DFT results

| Crystal | Space group | Functional | Principal component of the electric field gradient at the rhodium site [×10²¹ V/m²] | EFG asymmetry (Rh) |
|---|---|---|---|---|
| RhPt2Ge4 | R-3m | r²SCAN | -7.72 | 0.00 |